Task: estimate the HISS result for Lu on Hf's site in monoclinic HfO2 (space group P21/c) (net spin 1 μB at charge 0 and 0 μB at charge -1) (remark: the same atoms are lower as another defect; from an extrapolated curve; such values missed their lab check).
Answer: Franck–Condon shift d_FC in charge state 0, from the geometry of charge state -1 1.30 eV and HR factor, q = 0, starting at the q = -1 geometry 40